Simulation summary

At the r2SCAN shifted to the HSE06 gap level, NaIn2SbO6 (R3, #146) shows a n(E ⊥ c) at 589 nm of 1.95 and a refractive index along the c axis at 589 nm of 1.93.

According to DFT-r2SCAN, SrTiTeO6 (P-31c, #163) has a nearest-neighbour bond length d(Te–O) of 1.93 Å, a nearest-neighbour bond length d(Ti–O) of 1.97 Å and a nearest-neighbour bond length d(Sr–O) of 2.55 Å.

According to DFT-r2SCAN, Cs2NaAg3F12 (R-3) has an effective mass of electrons of 41.00 m_e.

At the DFT-r2SCAN level, Na3B20 (Cmmm, #65) shows an ε_1 at 633 nm of 3.5 and an imaginary part of the dielectric constant at a wavelength of 633 nm of 0.60.